DFT results

| Formula | Symmetry | Case | Functional | Result |
|---|---|---|---|---|
| ilmenite BiNaO3 | - | - | HSE06 | calculated direct band gap 2.74 eV |
| VTi2O4 | Fdd2 | - | HSEsol | total magnetic moment per atom 0.1 μB/atom |
| CaMg4Au | Pmma | - | r2SCAN | total magnetic moment per atom 0.0 μB/atom |
| half-Heusler YPdSb | F-43m | (110) surface | r2SCAN | surface energy γ 1.2 J m⁻² |
| VHfO4 | P2/c | - | HSE06 | heat of formation -3.1 eV per atom |
| LiCuIn2S4 | I-4 | - | AFQMC on cohesion (against r²SCAN) | AFQMC correction to the cohesive energy 0.08 eV per atom |
| Mo3MgS4 | P-1 | - | r2SCAN | heat of formation -1.0 eV per atom |
| AlGaP2 | P-4m2 | - | r2SCAN | ρ 3.23 g cm⁻³; energy above the convex hull of competing phases 4 meV atom⁻¹; E_coh 3.93 eV per atom |